Computed values

[optB88-vdW//rev-vdW-DF2] MoF6* → MoF5* + F* on Mo(110) precovered with 7.1 F/nm², periodic surface cell of 1.12 square nanometres (remark: the same calculation in rev-vdW-DF2 missed its lab check on clean surfaces' barriers; the layer rearranges into a higher form than its reference, and a lower one may exist; no saddle, as the path falls straight to the products; further bonds break past the saddle): maximum energy along the proposed reaction path, relative to the gas-phase reactant = -2.00 eV